Simulation summary

ordered Cd<sub>0.75</sub>Zn<sub>0.25</sub>S (space group Pm, monoclinic), cell parameters taken from Cd<sub>3</sub>ZnSe<sub>4</sub> / DFT (LDA) / mean electron effective mass 0.08 electron masses
marcasite FeS<sub>2</sub> (space group Pnnm, orthorhombic), -0.8% [001] uniaxial strain / DFT-PBE / mean electron effective mass 1.48 electron masses
ordered GaP<sub>0.4</sub>As<sub>0.6</sub> (space group I-4m2, tetragonal), under biaxial strain of -2.4% in the (001) plane / DFT (LDA) / mean electron effective mass 0.31 electron masses
marcasite-type FeP2 (space group Pnnm) / DFT-r2SCAN / mean electron effective mass 1.28 electron masses
PbHgSe2, sheet, +1.5% biaxial strain in its plane / GLLB-SC / mean electron effective mass 0.05 electron masses
brownmillerite Sr2In2O5 (space group Ima2), +1.6% uniaxial strain along [100], other dimensions held / DFT-PBEsol / mean electron effective mass 0.29 electron masses
BAlN2 (space group P-4m2) / PBE+D3(BJ) / mean electron effective mass 0.42 electron masses
MgVAsO6 (space group Cm), -0.75% uniaxial strain along [001] / DFT-PBEsol / mean electron effective mass 2.92 electron masses
BaPbHfZrO<sub>6</sub> (space group Pmmm, orthorhombic), +1% [010] uniaxial strain / rSCAN (remark: doubtful) / mean electron effective mass 0.70 electron masses
HfZrSnS6 (space group P3m1) / vdW-DF-cx / mean electron effective mass 0.52 electron masses
LaBi<sub>3</sub>O<sub>8</sub> (lanthanum bismuth oxide) (space group Cm, monoclinic), biaxially strained by +4.5% in the (100) plane, cell otherwise fixed / DFT-PBEsol / mean electron effective mass 1.79 electron masses
Sr2CdWO6 (space group Imm2) / DFT (LDA) (remark: doubtful) / mean electron effective mass 1.93 electron masses
ZrTi<sub>2</sub>O<sub>6</sub> (zirconium titanium oxide) (space group C2, monoclinic), under biaxial strain of -1.5% in the (100) plane / DFT-PBEsol / mean electron effective mass 1.34 electron masses
ordered In<sub>0.2</sub>Ga<sub>0.2</sub>Al<sub>0.6</sub>N (space group R3m, rhombohedral) / DFT-PBE / mean electron effective mass 0.22 electron masses
Pb<sub>2</sub>ZrSnO<sub>6</sub> (lead zirconium tin oxide) (space group Pmm2, orthorhombic) / DFT-PBEsol / mean electron effective mass 0.35 electron masses
cubic Cs<sub>3</sub>AlF<sub>6</sub>, +1% [111] uniaxial strain / DFT-PBE / mean electron effective mass 0.44 electron masses
ordered CuIn<sub>0.5</sub>Al<sub>0.5</sub>Te<sub>2</sub> (space group I-4, tetragonal) / DFT (LDA) / mean electron effective mass 0.05 electron masses
Zn<sub>3</sub>S<sub>2</sub>Se (space group P3m1, trigonal), biaxially strained by +2.4% in the (11-20) plane, cell otherwise fixed / DFT-PBE / mean electron effective mass 0.13 electron masses
Mg<sub>2</sub>HfSiO<sub>6</sub> (space group R3, rhombohedral) / DFT-PBE / mean electron effective mass 0.54 electron masses
LaBiAl<sub>2</sub>O<sub>6</sub> (lanthanum bismuth aluminum oxide) (space group R32, rhombohedral) / DFT (LDA) / mean electron effective mass 0.28 electron masses
CaSnTi<sub>2</sub>O<sub>6</sub> (calcium tin titanium oxide) (space group Amm2, orthorhombic) / DFT-PBE (remark: doubtful) / mean electron effective mass 1.34 electron masses
zincblende GaSb / TASK / mean electron effective mass 0.04 electron masses [observed: electron mass = 0.041 m_e (cubic)]
Cu<sub>3</sub>In<sub>2</sub>AlO<sub>6</sub> (copper indium aluminum oxide) (space group C2/m, monoclinic), under uniaxial strain of +2% in the [100] direction, other dimensions fixed / DFT-PBEsol / mean electron effective mass 0.47 electron masses
Pb2HfTiO6 (space group Amm2) / mBJ (remark: doubtful) / mean electron effective mass 1.32 electron masses